{"formula": "In2Al3GaP4Sb2", "sg": "Cm", "xc": "DFT-r2SCAN", "E_form [eV per atom]": -0.37}
{"formula": "K3MgCdBiO6", "sg": "C2", "xc": "HSEsol", "average volume per atom [A^3/atom]": 14.0}
{"formula": "La2CuAgPt4Zn4", "sg": "P2/m", "xc": "DFT-HSE06", "computed bandgap energy [eV]": 0.00}
{"formula": "Zr4CuPd3Al4", "sg": "P2/m", "xc": "DFT-PBEsol", "ν_H": 0.282, "longitudinal wave velocity of the polycrystalline aggregate [km s⁻¹]": 5.818, "polycrystalline shear wave velocity [km s⁻¹]": 3.205, "Debye temperature Θ_D from the average sound velocity [K]": 417.5}
{"formula": "MgPbSn4Se6", "sg": "P2/m", "xc": "HISS", "average volume per atom [A^3/atom]": 26.8}
{"formula": "Li2Ga2S3Se", "sg": "C2", "xc": "DFT-PBEsol", "average volume per atom [A^3/atom]": 20.5}
{"formula": "Mg4Cd2TeSe5", "sg": "P1", "xc": "PET-OMAD-S (machine-learned potential)", "B_0 [GPa]": 46}
{"formula": "MgCdZn2Se2S2", "sg": "C2", "xc": "MACE-MPA-0+D3(BJ) (machine-learned potential)", "E_form [eV per atom]": -0.87}
{"formula": "K3RbCl4F4", "sg": "Amm2", "xc": "DFT-r2SCAN", "mean electronic dielectric constant ε_∞": 2.504, "n_avg (long-wavelength limit, mean over directions)": 1.582}
{"formula": "Mg2Pb3S5", "sg": "R-3m", "xc": "DFT-HSE06", "average volume per atom [A^3/atom]": 22.8}
{"formula": "CaMgVI6", "sg": "P312", "xc": "MACE-MPA-0+D3(BJ) (machine-learned potential)", "lowest zone-centre optic mode frequency (negative when imaginary) [cm^-1]": 45.15}
{"formula": "Nb2WMo", "sg": "P4mm", "xc": "DFT-PBEsol", "C13 [GPa]": 156.3, "C33 [GPa]": 378.0, "C44 [GPa]": 76.54, "isotropically averaged Drude plasma energy [eV]": 7.919, "Drude plasma frequency for light polarized in the basal plane [eV]": 8.050, "bare c-axis plasma frequency ω_p,c [eV]": 7.651}
{"formula": "Cu2SO", "sg": "Fmmm", "xc": "r²SCAN+D4", "electronic DOS in a window of about ±0.4 eV centered on the Fermi energy [states/eV per atom]": 0.464}
{"formula": "Ca2LaTaO6", "sg": "R-3", "xc": "DFT-r2SCAN", "electron band mass [m0]": 0.79}
{"formula": "3R-MoSe2", "sg": "R3m", "case": "under uniaxial strain of -2.4% in the [0001] direction, other dimensions fixed", "xc": "r²SCAN+D3(BJ)", "⟨d_NN⟩ [Å]": 2.523, "minimum first-shell coordination distance d_min of Se [Å]": 2.523, "distance from selenium to the furthest atom in its first coordination sphere [Å]": 2.524}
{"formula": "SrGa4Se7", "sg": "C2/c", "xc": "DFT-r2SCAN", "low-frequency dielectric constant": 11.2}